* hydroxylated α-Al2O3(0001), with 15.3 bridging OH per nm², reaction O-H* + (O)2MoF4* → (O)3MoF3* + HF (later ligand exchange; following O-H* + MoF6 → O-MoF5* + HF and then O-H* + O-MoF5* → (O)2MoF4* + HF; the grafted Mo is bonded to two O and one OH of the surface), 1.37 nm² cell: ωB97M-V//r²SCAN+rVV10 (remark: not checked against measurements) E$_{rxn}$ to fully separated products 0.94 eV, energy of reaction to the separated products, best of the sites examined -0.01 eV, ΔE$_{r}$ to the adsorbed product state, prior to desorption 0.36 eV, desorption energy of the gas-phase product 0.58 eV
* amorphous InGaZnO$_{4}$ generated with a cooling rate of 3 K/ps, O atom (bonded to 1 In, 2 Ga and 1 Zn; 2.84 Å from the defect) at an O vacancy holding two H (charge +2; as one H on metal and a hydroxyl; the missing O was bonded to 2 In, 1 Ga and 1 Zn; nearest metals Ga at 1.9 Å, Zn at 2.1 Å, In at 2.3 Å, In at 2.5 Å and Zn at 3.3 Å): r2SCAN (remark: such values missed their lab check; a learned potential made the glass) electric quadrupole coupling constant C_Q of the O-17 nucleus -2.27 MHz, quadrupolar asymmetry parameter η$_{Q}$ 0.79
* adsorbed WF$_{6}$ on a fluorinated wz-ZnO (10$\bar{1}$0) surface carrying 11.9 F atoms per nm², coverage 0.75 per nm², reacted: split into WF5 (on O and Zn) and F (on Zn), 1 W-F bond opened: RPBE-D3//r²SCAN+rVV10 (remark: not checked against measurements; the surface is metastable, as it has a lower form; other products may be lower) reaction energy for chemisorption from the gas, with reaction at the surface (negative = exothermic) 0.07 eV
* bare Mo(110), reaction HfCl4 → HfCl3* + Cl* at a full inhibitor layer of butylphosphonic acid (bound by BuPO3H2 → PC4H10O3* + ½ H2; 5.9 per nm²), 1.54 nm² cell, gas at 10 Pa: transition-state theory on rev-vdW-DF2//r²SCAN+rVV10 (remark: not checked against measurements; a higher saddle may lie on the way; a product has no bond to the surface, and might desorb; an inhibitor lifts off the surface, over an unknown barrier; from a constrained structure, not a true saddle; includes a rearrangement of the surface; the inhibitors move aside, over an unknown barrier; the top may be a constrained point on the way into the layer; with estimated vibrations) base-10 logarithm of the reverse rate coefficient in s⁻¹ at 250 °C -0.5
* Hf atom inserted into amorphous WN, relaxed from the largest voids, mean over sites: PBEsol on r²SCAN geometries (remark: the same calculation in r2SCAN missed its lab check; a learned potential made the glass; other atoms move most in some hops; the glass settled further at some sites; some hops don't start from their lowest state; single hops understate the barrier to diffusion) migration barrier of the lowest-energy single hop, relative to its starting site 1.54 eV, dissolution energy at the saddle point of the lowest-barrier hop, relative to bulk Hf -0.95 eV
* gaseous SiH3(iPr-amd), name: (N,N'-diisopropylacetamidinato)silane: PBE0-D3(BJ)//ωB97X-D3(BJ) (remark: not checked against measurements; the ion is at best metastable) VDE (anion) 0.74 eV
* monoclinic HfO$_{2}$, oxygen-site vacancy next to a hydrogen interstitial (V$_{O}$–H$_{i}$), charge -1, at a 4-fold site of O, C1 symmetry: PBEsol at r²SCAN's lattice smallest bond length r(H–Hf) at the defect centre 1.994 angstrom
* interstitial H in non-crystalline Ga-Zn oxide of metal ratio Ga:Zn = 2:1, 168-atom sample no. 6: HSE06 (relaxed in HSE06) + transition-state theory with r²SCAN prefactors (remark: a learned potential made the glass; the activation energy is too high, to judge by measurements; the highest saddle's energy is only estimated) log D (base 10, D in cm²/s) for the +1 charge state at 100 °C -18.7, log D (base 10, D in cm²/s) for the +1 charge state at 200 °C -15.0, log D (base 10, D in cm²/s) for the +1 charge state at 300 °C -12.6, log D (base 10, D in cm²/s) for the +1 charge state at 400 °C -10.9
* cyclo[C(CH$_{2}$CH$_{3}$)(O)CHCHCHCH](ads) → CH$_{3}$CH$_{2}$C(O)CHCHCHCH(ads) on Co(0001): harmonic transition-state theory on RPBE//rev-vdW-DF2 base-10 logarithm of the forward reaction rate constant in s⁻¹ at 200 °C 7.4, base-10 logarithm of the forward reaction rate constant in s⁻¹ at 300 °C 8.4, base-10 logarithm of the forward reaction rate constant in s⁻¹ at 400 °C 9.1, log10 k$_{r}$ (s⁻¹) for the reverse reaction at 300 °C 7.1
* amorphous oxide with a metal composition of In:Ga:Zn = 3:1:2, In atom (bonded to 5 O; 3.87 Å from the defect) at an O vacancy (charge 0; the missing O was bonded to 3 In; nearest metals In at 1.8 Å, In at 1.8 Å, In at 2.1 Å, Ga at 3.6 Å and Zn at 3.7 Å): LAK on r²SCAN geometries (remark: such values missed their lab check, which had only other elements; a learned potential made the glass) ¹¹⁵In C_Q 240 MHz
* a-SiO$_{2}$ (4.1 OH/nm²), butylsilane adsorbed, 1.45 nm² cell, gas at 10 Pa: transition-state theory on optB88-vdW//r²SCAN+rVV10 (remark: not checked against measurements; one patch of a glass that a learned potential made; the slab has a lower form) base-10 logarithm of the equilibrium fractional coverage of the intact adsorbate at 250 °C, without reactions -4.9
* 2H-phase WS$_{2}$ (P63/mmc) with 1.56% Cl-for-S substitution (dopant concentration 5.7×10²⁰ cm⁻³), bulk layered crystal, periodic array of neutral dopants, at the undoped r2SCAN+rVV10 lattice, no spin-orbit coupling: r²SCAN on r²SCAN+rVV10 geometries (remark: not checked against measurements) electron–dopant scattering potential (rms matrix element × cell volume) for states 1.14 Å⁻¹ apart and 0.01 eV from the band edge 51 eV Å³